Calculated properties

| compound | case | theory | remark | quadrupole coupling C_Q of ¹⁷O [MHz] |
|---|---|---|---|---|
| InGaZnO4 with an amorphous structure | O atom (bonded to 1 In and 3 Zn; 3.30 Å from the defect) at an O vacancy holding one H (charge +1; as H on metal; the missing O was bonded to 1 In and 3 Zn; nearest metals Zn at 1.9 Å, Zn at 2.0 Å, In at 2.0 Å, Zn at 2.8 Å and Zn at 3.3 Å) | LAK on r2SCAN geometries | such values missed their lab check; a learned potential made the glass; includes a lasting rearrangement of the glass; the sign means little, as η is near 1 | 2.25 |